fcc Cu Σ9 (114)[1-10] symmetrical tilt grain boundary with Pd impurity, 1.08 nm² per solute atom
functional: PBEsol
remark: only its sign in r2SCAN was checked against measurements
Rice-Wang change in the work of separation per solute atom (negative if embrittling) (solute at its most stable site on either fracture surface): 0.09 eV

Sb_Si substitutional defect at the coincidence-site interface of tetragonal-phase MoSi2(110) and N-terminated WC-structured TaN(0001), one solute per 0.71 nm² of interface, lattice-matched at 4:9 surface cells with a 0.1° twist, mismatch strain of 2.8% and 2.5% taken up by TaN
functional: PBEsol
remark: the same calculation in r2SCAN missed its lab check; an idealized interface, with no sites tried inside the TaN; the fracture surfaces are metastable
Rice-Wang change in the work of separation per solute atom (negative if embrittling) (solute on the TaN fracture surface): -1.04 eV

Zn_Rh at the Σ3 (111)[1-10] STGB in CsCl-type RhAl, 0.61 nm² per solute atom
functional: PBEsol
remark: not checked against measurements; the fracture surfaces are metastable
Rice-Wang change in the work of separation per solute atom (negative if embrittling) (solute left where the cleavage finds it): -0.73 eV

Cl_N at the (11-21) twin boundary of WC-type TaN, 0.66 nm² per solute atom
functional: r2SCAN
remark: not checked against measurements; the host has moments that may be an artifact
Rice-Wang change in the work of separation per solute atom (negative if embrittling) (solute at its most stable site on either fracture surface): -5.24 eV
change in the work of separation per area (solute at its most stable site on either fracture surface): -1.27 J/m²
free-surface segregation energy from a substitutional site in bulk TaN (negative if bound) (solute at its most stable site on either fracture surface): -6.75 eV

interfacial Ir at coincident Cu(111)/Ru(0001), interfacial solute density of one atom per 0.72 nm², 13:12 surface cells in coincidence at 16.1°, ruthenium layer strained by -2.7% and -2.7%
functional: PBEsol
remark: the same calculation in r2SCAN missed its lab check; an idealized interface, with no sites tried inside the Ru; the conductor would break within itself first
Rice-Wang change in the work of separation per solute atom (negative if embrittling) (solute on the Ru fracture surface): 1.56 eV

P substituting for Al at the Σ5 (210)[001] symmetric tilt grain boundary in RuAl with the CsCl structure, 1.19 nm² per solute atom
functional: RPBE
remark: not checked against measurements
Rice-Wang change in the work of separation per solute atom (negative if embrittling) (solute at its most stable site on either fracture surface): 0.15 eV

C at the coincidence interface of W(001) with TiN(001), one solute atom per 0.80 nm², matched at 8:9 surface cells, rotated by 45°, TiN strained by -0.2% and -0.2%
functional: RPBE
remark: the same calculation in r2SCAN missed its lab check; an idealized interface, with no sites tried inside the TiN
Rice-Wang change in the work of separation per solute atom (negative if embrittling) (solute on the TiN fracture surface): 2.76 eV

C substituting for Si at the coincidence NiSi2–α-quartz interface (Si-terminated NiSi2(111), O-terminated SiO2(0001)), one solute per 0.88 nm² of interface, lattice-matched at 7:4 surface cells with a 19.1° twist, mismatch strain of 2.4% and 2.4% taken up by SiO2
functional: r2SCAN
remark: this method missed its lab check; an idealized interface, with no sites tried inside the SiO2; the partner has distorted; may depend strongly on the coverage; the conductor would break within itself first; the bare oxygen-rich face may have a lower form
Rice-Wang change in the work of separation per solute atom (negative if embrittling) (solute on the NiSi2 fracture surface): -0.44 eV
change in the work of separation per area (solute on the NiSi2 fracture surface): -0.08 J/m²

Mg_Ni at the (011) twin boundary of MnP-type NiSi, 0.66 nm² per solute atom
functional: r2SCAN
remark: not checked against measurements
Rice-Wang change in the work of separation per solute atom (negative if embrittling) (solute at its most stable site on either fracture surface): -1.56 eV
change in the work of separation per area (solute at its most stable site on either fracture surface): -0.38 J/m²
free-surface segregation energy from a substitutional site in bulk NiSi (negative if bound) (solute at its most stable site on either fracture surface): -2.39 eV

B substitution for Si at the Si-terminated CoSi2(111) ∥ N-terminated wurtzite AlN(000-1) CSL interface, one solute per 1.10 nm² of interface, lattice-matched at 9:13 surface cells with a 13.9° twist, mismatch strain of 0.7% and 0.7% taken up by AlN
functional: r2SCAN
remark: this method missed its lab check; an idealized interface, with no sites tried inside the AlN; the conductor would break within itself first
Rice-Wang change in the work of separation per solute atom (negative if embrittling) (solute on the CoSi2 fracture surface): 0.86 eV
change in the work of separation per area (solute on the CoSi2 fracture surface): 0.13 J/m²

Ni at the bcc Mo Σ11 (332)[1-10] symmetric tilt boundary, 0.93 nm² per solute atom
functional: PBEsol
remark: only its sign in r2SCAN was checked against measurements
Rice-Wang change in the work of separation per solute atom (negative if embrittling) (solute at its most stable site on either fracture surface): 0.12 eV

Si at the coincidence interface of Cu(001) with TiN(001), one solute atom per 0.83 nm², matched at 13:9 surface cells, rotated by 33.7°, TiN strained by 1.5% and 1.5%
functional: RPBE
remark: the same calculation in r2SCAN missed its lab check; an idealized interface, with no sites tried inside the TiN
Rice-Wang change in the work of separation per solute atom (negative if embrittling) (solute on the Cu fracture surface): 0.13 eV

Au at the Ru(0001)/O-terminated α-quartz SiO2(0001) coincidence interface, one solute per 0.82 nm² of interface, lattice-matched at 13:4 surface cells with a 13.9° twist, mismatch strain of -0.9% and -0.9% taken up by SiO2
functional: r2SCAN
remark: this method missed its lab check; an idealized interface, with no sites tried inside the SiO2; the fracture surfaces are metastable; the bare oxygen-rich face may have a lower form
Rice-Wang change in the work of separation per solute atom (negative if embrittling) (solute on the Ru fracture surface): -0.64 eV
change in the work of separation per area (solute on the Ru fracture surface): -0.12 J/m²

bcc W Σ13 (510)[001] symmetric tilt grain boundary containing B, 0.77 nm² per solute atom
functional: RPBE
remark: only its sign in r2SCAN was checked against measurements
Rice-Wang change in the work of separation per solute atom (negative if embrittling) (solute at its most stable site on either fracture surface): 0.65 eV

N segregant at the Σ3 (111)[1-10] STGB in bcc Ta, 0.76 nm² per solute atom
functional: r2SCAN
remark: only its sign was checked against measurements; the host has moments that may be an artifact
Rice-Wang change in the work of separation per solute atom (negative if embrittling) (solute at its most stable site on either fracture surface): 0.47 eV
change in the work of separation per area (solute at its most stable site on either fracture surface): 0.10 J/m²

solute P at the coherent Ir(111)/Ru(0001) heterointerface, interfacial solute density of one atom per 0.77 nm², 1:1 surface cells in coincidence at 0°, ruthenium layer strained by 0.5% and 0.5%
functional: RPBE
remark: the same calculation in r2SCAN missed its lab check; an idealized interface, with no sites tried inside the Ru; the conductor would break within itself first
Rice-Wang change in the work of separation per solute atom (negative if embrittling) (solute on the Ru fracture surface): -3.21 eV

interstitial oxygen at the Σ = 5 (210)[001] symmetrical tilt grain boundary in Al3Sc (L12 structure), 1.12 nm² per solute atom
functional: r2SCAN
remark: not checked against measurements
Rice-Wang change in the work of separation per solute atom (negative if embrittling) (solute at its most stable site on either fracture surface): -0.92 eV
change in the work of separation per area (solute at its most stable site on either fracture surface): -0.13 J/m²

Ti at the coincidence interface of Rh(111) with Ti(0001), one solute atom per 1.00 nm², matched at 16:13 surface cells, rotated by 13.9°, Ti strained by 1.6% and 1.6%
functional: RPBE
remark: the same calculation in r2SCAN missed its lab check; an idealized interface, with no sites tried inside the Ti; the conductor would break within itself first
Rice-Wang change in the work of separation per solute atom (negative if embrittling) (solute on the Rh fracture surface): -0.42 eV

Ru_Ni at the NiAl(110)/α-quartz SiO2(0001) coincidence interface with O-terminated SiO2, one solute per 1.74 nm² of interface, lattice-matched at 15:8 surface cells with a 30° twist, mismatch strain of 2.9% and 0.8% taken up by SiO2
functional: r2SCAN
remark: this method missed its lab check; an idealized interface, with no sites tried inside the SiO2; the partner has distorted; the fracture surfaces are metastable; the conductor would break within itself first; the bare oxygen-rich face may have a lower form
Rice-Wang change in the work of separation per solute atom (negative if embrittling) (solute on the NiAl fracture surface): 0.01 eV
change in the work of separation per area (solute on the NiAl fracture surface): 0.00 J/m²

N at the coincidence interface of Rh(111) with bcc Ta(110), interfacial solute density of one atom per 0.75 nm², 6:5 surface cells in coincidence at 19.5°, tantalum layer strained by -0.4% and -2.4%
functional: PBEsol
remark: the same calculation in r2SCAN missed its lab check; an idealized interface, with no sites tried inside the Ta; the conductor would break within itself first
Rice-Wang change in the work of separation per solute atom (negative if embrittling) (solute on the Ta fracture surface): -0.98 eV

antimony on Si sites in the tetragonal WSi2(110) / N-terminated TiN(111) coincidence interface, one solute per 0.71 nm² of interface, lattice-matched at 4:9 surface cells with a 0.2° twist, mismatch strain of 1.2% and 0.4% taken up by TiN
functional: PBEsol
remark: the same calculation in r2SCAN missed its lab check; an idealized interface, with no sites tried inside the TiN; the fracture surfaces are metastable
Rice-Wang change in the work of separation per solute atom (negative if embrittling) (solute on the TiN fracture surface): -0.19 eV

Zn at the Ir(111)/TaN(0001) coincidence interface with Ta-terminated WC-type TaN, one solute per 1.02 nm² of interface, lattice-matched at 16:13 surface cells with a 13.9° twist, mismatch strain of 2.7% and 2.7% taken up by TaN
functional: RPBE
remark: the same calculation in r2SCAN missed its lab check; an idealized interface, with no sites tried inside the TaN; the conductor would break within itself first
Rice-Wang change in the work of separation per solute atom (negative if embrittling) (solute on the TaN fracture surface): -0.53 eV

Mg at the Σ9 (114)[1-10] symmetric tilt grain boundary in fcc Ir, one solute atom per 1.25 nm²
functional: RPBE
remark: only its sign in r2SCAN was checked against measurements; the parted cell's thin grains changed as it relaxed
Rice-Wang change in the work of separation per solute atom (negative if embrittling) (solute left where the cleavage finds it): 0.06 eV

substitutional P on a Si site at the C54 TiSi2(001)/Ta-terminated WC-type TaN(0001) coincidence interface, one solute atom per 1.38 nm², matched at 7:19 surface cells, rotated by 4.2°, TaN strained by -1.2% and -1.8%, with a the shortest axis and c the longest
functional: PBEsol
remark: the same calculation in r2SCAN missed its lab check; an idealized interface, with no sites tried inside the TaN; the conductor would break within itself first
Rice-Wang change in the work of separation per solute atom (negative if embrittling) (solute on the TaN fracture surface): -0.33 eV